r²SCAN run on amorphous InGaZnO4 (cooled at 3 K/ps), O atom (bonded to 1 In, 1 Ga and 1 Zn; to 1 In, 1 Ga and 2 Zn without the defect; 2.84 Å from the defect) at an O vacancy (charge 0; the missing O was bonded to 1 In and 2 Ga; nearest metals Ga at 1.7 Å, In at 1.9 Å, Ga at 2.4 Å, In at 3.3 Å and Ga at 3.4 Å) (remark: such values missed their lab check; a learned potential made the glass) finished: C_Q(¹⁷O) = -3.98 MHz, electric field gradient asymmetry parameter = 0.83